{"formula": "a-SiO2 surface with an areal OH density of 4.1 × 10¹⁴ cm⁻²", "case": "reaction O-H* + O-SiMe(OMe)2* → (O)2SiMe(OMe)* + MeOH (later ligand exchange; following O-H* + SiMe(OMe)3 → O-SiMe(OMe)2* + MeOH; the grafted Si is bonded to one O of the surface), cell area 1.45 nm²", "xc": "r2SCAN+rVV10", "remark": "this method missed its lab check on barriers; one patch of a glass that a learned potential made", "activation energy Ea [eV]": 1.19, "E(TS) − E(adsorbed products) [eV]": 0.86}
{"formula": "C-type Y2O3", "case": "nearest-neighbor Ca_Y–N_O pair, charge -1, spin 1/2, on the Y site with 6 O at a mean 2.28 Å, about C1 symmetry, nucleus: Y with 5 O at 2.25 to 2.37 Å and 1 N at 2.30 Å, 2.3 Å from the atom with the most spin", "xc": "HSE06", "spin density integrated over the atom's Voronoi cell [electrons]": -0.002, "net s-electron spin within the atom's projector augmented-wave sphere [electrons]": -0.002, "PAW-sphere p spin population of the atom [electrons]": -0.002, "d-projected spin magnetization within the atom's PAW sphere [electrons]": -0.004, "atomic f spin population ρf (PAW sphere) [electrons]": 0.003}
{"formula": "the second intermediate in the aqueous cleavage of the Si-O bond of Si(OSiH3)2(OH)-OH (a cluster model of SiO2) by HF", "case": "3 further explicit waters, etchant at 1 mol/L, associative path; at this point: adduct", "xc": "B3LYP-D4/C-PCM", "length of the Si–O bond to the leaving group [Å]": 1.675, "angle between the newly bound group and the leaving group at the reaction center [deg]": 92}
{"formula": "zinc-blende AlP", "sg": "F-43m", "case": "B on P's site, neutral, 2 unpaired electrons, 1e20 defects/cm³", "xc": "HSE06 (partly with r2SCAN force constants) + T-matrix and Boltzmann transport", "remark": "the same calculation in r2SCAN missed its lab check; leaves out scattering by the defect's spin or reorientation; rough, as its electronic state depends on the k-points; rough, as an atom is too loosely held to be harmonic", "decrease in the lattice contribution to the thermal conductivity at 300 K [%]": 64, "additional thermal resistivity at 300 K [m K/kW]": 17}
{"formula": "Zr(CH3)2Cp2 adsorbed on Al-terminated D023-ZrAl3(110)", "xc": "optB88-vdW//rev-vdW-DF2", "remark": "the same calculation in rev-vdW-DF2 missed its lab check", "energy of adsorption (negative = exothermic) [eV]": -0.83, "E_f [reference phases: Zr(s), CH4(g), H2(g)] [eV]": 9.87}
{"formula": "HfZrO4", "sg": "Pc", "case": "nearest-neighbor C_O–Y_Zr pair, polar orthorhombic phase, Hf and Zr in alternate (001) planes, charge -1, on the O site with 2 Hf at 2.13 to 2.25 Å and 2 Zr at 2.13 to 2.26 Å, atom: O with 1 Hf at 2.05 Å, 1 Zr at 2.08 Å and 1 Y at 2.21 Å, 2.2 Å from the defect", "xc": "r²SCAN", "ground-state q_Bader(O) [e]": -1.33, "shift in the QTAIM atomic charge of O from its value in the defect-free crystal [e]": -0.01}
{"formula": "single Sc atom on free-standing monolayer 1H-MoTe2 with a single Mo vacancy", "xc": "rev-vdW-DF2 on r2SCAN+rVV10 geometries", "remark": "not checked against measurements; a trap on the path costs more to leave; leaving the opening costs more", "out-of-plane migration barrier through the layer from the landing site [eV]": 0.26}
{"formula": "Mo(N(CH3)2)3 adsorbed on Mo(321) precovered with 7.2 C per nm²", "case": "1.67 nm² cell", "xc": "rev-vdW-DF2", "remark": "the surface itself rearranges", "Bader net charge Q_ads [e]": 0.23, "work function change upon adsorption, ΔΦ [eV]": -0.87, "maximum harmonic vibrational wavenumber of the adsorbate [cm^-1]": 3027}
{"formula": "In2O3 (Ia-3) with Cl on 1.04% of the O sites (4.8×10²⁰ cm⁻³)", "case": "periodic array of neutral dopants, at the undoped r2SCAN lattice, no spin-orbit coupling", "xc": "TASK on r2SCAN geometries", "remark": "not checked against measurements", "shift of the valence band maximum on doping, referenced to the host atomic cores [eV]": -0.016, "VBM spectral weight [%]": 98, "atom-projected weight of Cl at the valence band edge EV [%]": 0.1, "EC(doped) − EC(undoped) with the host cores aligned [eV]": -0.030, "remaining spectral weight at the bottom of the conduction band [%]": 99, "proportion of the CBM wavefunction residing on Cl [%]": 0.5}
{"formula": "beta-SiC", "case": "Ni_Si center, 3C polytype, charge +1, spin 1/2, about C3v symmetry, nucleus: Si with 4 C at 1.87 to 1.89 Å, 3.13 Å from the atom with the most spin, mean of 3 alike", "xc": "PBEsol on HSE06 geometries", "remark": "the isotropic part lacks core polarization", "isotropic hyperfine constant a(²⁹Si) [MHz]": -11.6, "anisotropic ²⁹Si hyperfine constant b (A∥ = a + 2b) [MHz]": -1.99}
{"formula": "interstitial O near the interface of amorphous HfO2 on amorphous In2O3", "case": "2.3 Å into the amorphous In2O3 from interface 2, bonded to 1 In + 1 O at charge +2, bonded to 3 In at charge -2", "xc": "HSE06", "remark": "one site in one model; the glass itself may hold the carrier; not converged with the cell's size; this method missed its lab check", "(+1/0) charge transition level above the VBM of amorphous HfO2 [eV]": 1.44, "energy from the +1/0 transition level up to the amorphous HfO2 CBM [eV]": 4.11}
{"formula": "intermediate of the gas-phase ligand exchange Mo(CH2CHCH2)Cp(CO)2 + GeH4 → MoHCp(CO)2 + GeH3CH2CHCH2", "case": "singlet, Mo–C not yet broken, Mo–H already formed, no other reacting bond present", "xc": "PW6B95-D3(BJ)//ωB97X-D3(BJ)", "remark": "not checked against measurements", "enthalpy at 298 K with respect to the infinitely separated reactants [kJ/mol]": 84.2}
{"formula": "amorphous 1:1:4 indium-gallium-zinc oxide", "case": "Ga atom (bonded to 4 O at 1.84 to 1.92 Å), defect-free, melt-quenched sample 5", "xc": "r2SCAN with semicore states", "remark": "such values missed their lab check; a learned potential made the glass", "⁷¹Ga quadrupole coupling constant (C_Q) [MHz]": -16.3}
{"formula": "antipolar orthorhombic (Pbca) HfO2 doped with 6.25 cat.% La, charge-compensated by oxygen vacancies on 1.56% of the O sites", "case": "epitaxially strained to the (001) plane of the polar phase at +1% biaxial strain, in its own lowest-energy orientation, single Hf30La2O63 SQS", "xc": "r2SCAN+rVV10", "La effective coordination number": 6.5, "mean bond length around La [Å]": 2.390, "Hf effective coordination number": 6.7, "mean bond length around Hf [Å]": 2.137, "O effective coordination number": 3.4, "mean bond length around O [Å]": 2.141}
{"formula": "migration of W atoms through the bulk rhodium lattice", "xc": "RPBE", "remark": "the same calculation in r2SCAN missed its lab check", "W–V pair migration energy (Rh sites) [eV]": 2.28}
{"formula": "Ga_1 on Ag(111)", "xc": "RPBE", "remark": "the same calculation in r2SCAN+rVV10 missed its lab check on metal adatoms", "adsorption energy relative to the free atom (negative = bound) [eV]": -1.750}